crystal & space group & theory & remark & result \\
\hline
Ba2CaCuCr2F14 & C2/c & HSE06 & - & computed lowest direct bandgap 4.49 eV \\
Na2PrHoS4 & P2/m & HSE06 & 4f levels left out & computed lowest direct bandgap 3.09 eV \\
BaSn2VF8 & P-1 & r²SCAN+U & - & computed lowest direct bandgap 1.25 eV; computed band gap including spin-orbit coupling 1.17 eV \\
Cs2(C6HO4Cl2)2(C6H2O4Cl2)·6H2O & P-1 & HSE06 & - & computed lowest direct bandgap 2.04 eV; computed band gap including spin-orbit coupling 2.04 eV \\
Mg4SnGe & P4/mmm & r2SCAN & - & computed lowest direct bandgap 0.23 eV; computed band gap including spin-orbit coupling 0.11 eV \\
Ca3SbP & Cmcm & r²SCAN+rVV10 & - & computed lowest direct bandgap 0.84 eV; computed band gap including spin-orbit coupling 0.76 eV \\
NpAm2N4 & Pbam & HSE06 & - & computed lowest direct bandgap 2.08 eV \\
Na3ScSb2Se6 & C2/m & HSE06 & - & computed lowest direct bandgap 2.01 eV; computed band gap including spin-orbit coupling 1.64 eV; computed minimum direct band gap with spin-orbit coupling 1.94 eV \\
AgCo(SeO4)2 & C2/m & HSE06 & - & computed lowest direct bandgap 1.20 eV \\
C26H34N2O4 & P1 & HSE06 & - & computed lowest direct bandgap 5.64 eV; computed band gap including spin-orbit coupling 5.63 eV \\
Y3IrO6 & R-3 & HSE06 & - & computed lowest direct bandgap 3.85 eV; computed band gap including spin-orbit coupling 3.64 eV; computed minimum direct band gap with spin-orbit coupling 3.64 eV \\
Cs2DyLuS4 & P-3m1 & HSE06 & 4f levels left out & computed lowest direct bandgap 3.77 eV \\
LaCrMoO6 & P-31c & HSE06 & - & computed lowest direct bandgap 2.75 eV \\
Ba2ReO5 & Pnma & HSE06 & - & computed lowest direct bandgap 1.40 eV \\
MgPdF4 & Cmmm & r2SCAN & - & computed lowest direct bandgap 2.23 eV \\
Ba3Ca2Ge2N6 & C2/c & r2SCAN & - & computed lowest direct bandgap 2.15 eV \\